{"formula": "tetragonal (P42/nmc) Hf₀.₅Zr₀.₅O₂:Mg with Mg at a cation-site fraction of 3.12% and compensating V_O at an O-site fraction of 1.56%", "case": "-2% biaxial strain relative to the polar phase's (001) plane, lowest-energy orientation for this phase, one Zr₁₆Hf₁₅MgO₆₃ SQS cell", "xc": "HSE06 on r2SCAN+rVV10 geometries", "remark": "not checked against measurements", "calculated band gap (counting any defect levels) [eV]": 5.70}
{"formula": "a parallel bilayer of HfSe2 on GaSe in AbbA BcA stacking", "case": "sites lettered from the bottom, anions in capitals, strained to a common lattice", "xc": "HSE06 on r2SCAN+rVV10 geometries", "remark": "not checked against measurements", "calculated band gap [eV]": 1.28}
{"formula": "Ti-alloyed polar Pca2₁ HfO₂ with Ti on 6.25% of cation sites", "case": "(111) thin film, in-plane biaxial strain -3%, one Hf₃₀Ti₂O₆₄ quasirandom supercell, homogeneous ferroelectric switching along the Pbcm path in which O²⁻ penetrates the cation planes", "xc": "HSE06 on r2SCAN+rVV10 geometries", "calculated band gap (at the transition state) [eV]": 4.79}
{"formula": "tetragonal (P42/nmc) Hf₀.₅Zr₀.₅O₂:Sc with Sc at a cation-site fraction of 6.25% and compensating V_O at an O-site fraction of 1.56%", "case": "-1% biaxial strain relative to the polar phase's (111) plane, lowest-energy orientation for this phase, one Hf₁₅Zr₁₅Sc₂O₆₃ SQS cell", "xc": "r2SCAN+rVV10", "remark": "not checked against measurements", "calculated band gap (counting any defect levels) [eV]": 4.51}
{"formula": "O-deficient, N-doped tetragonal Hf₀.₅Zr₀.₅O₂ (P42/nmc) with 9.38% N on anion sites and 4.69% compensating vacancies on O sites", "case": "relaxed lattice parameters and positions (zero stress), one Hf₁₆Zr₁₆O₅₅N₆ SQS, no configurational averaging", "xc": "hybrid DFT (HSE06)", "remark": "not checked against measurements", "calculated band gap (counting any defect levels) [eV]": 4.91}
{"formula": "wurtzite Al0.67Sc0.33N with La on 8.33% of the cation sites", "case": "stress-free, one quasi-random Al28Sc16La4N48 cell", "xc": "HSE06 on r2SCAN+rVV10 geometries", "remark": "this method missed its lab check", "calculated band gap (counting any defect levels) [eV]": 3.81}
{"formula": "antipolar orthorhombic (Pbca) ZrO2 with Si on 6.25% of the cation sites", "case": "clamped to the polar phase's (001) plane at -3% biaxial strain, in its own lowest orientation, one quasi-random Zr30Si2O64 cell", "xc": "HSE06 on r2SCAN+rVV10 geometries", "remark": "not checked against measurements", "calculated band gap (counting any defect levels) [eV]": 5.09}
{"formula": "trilayer with WS₂ outer layers and a MoS₂ middle layer, arranged AbA CaC AcA starting from the lowest layer", "case": "stacking listed bottom to top, anions in uppercase, layers strained to a common in-plane lattice constant", "xc": "DFT (LDA)", "remark": "not checked against measurements", "calculated band gap [eV]": 1.00}
{"formula": "lanthanum and cerium co-doped monoclinic Hf₀.₅Zr₀.₅O₂ (P21/c) on 12.5% and 6.25% of cation sites respectively, with 3.12% of O sites vacant for charge compensation", "case": "relaxed lattice parameters and positions (zero stress), one Hf₁₃Zr₁₃La₄Ce₂O₆₂ SQS, no configurational averaging", "xc": "HSE06 on r2SCAN+rVV10 geometries", "remark": "not checked against measurements", "calculated band gap (counting any defect levels) [eV]": 3.78}
{"formula": "polar orthorhombic (Pca21) HfO2 with Sr on 3.12% of the cation sites and compensating vacancies on 1.56% of the O sites", "case": "(001) film at 0% biaxial strain, one quasi-random Hf31SrO63 cell, uniform polarization reversal with oxygen crossing the cation planes, through Pbcm", "xc": "HSE06 on r2SCAN+rVV10 geometries", "calculated band gap (at the transition state) [eV]": 4.97}
{"formula": "monoclinic P21/c Hf₀.₅Zr₀.₅O₂", "case": "-1% biaxial strain relative to the polar phase's (001) plane, lowest-energy orientation for this phase, one Hf₁₆Zr₁₆O₆₄ SQS cell", "xc": "HSE06 on r2SCAN+rVV10 geometries", "remark": "not checked against measurements", "calculated band gap [eV]": 5.49}
{"formula": "polar orthorhombic (Pca21) ZrO2 with Mg on 3.12% of the cation sites and compensating vacancies on 1.56% of the O sites", "case": "(001) film at +3% biaxial strain, one quasi-random Zr31MgO63 cell, uniform polarization reversal with the polar and spacer layers swapping roles", "xc": "HSE06 on r2SCAN+rVV10 geometries", "calculated band gap (at the transition state) [eV]": 5.14}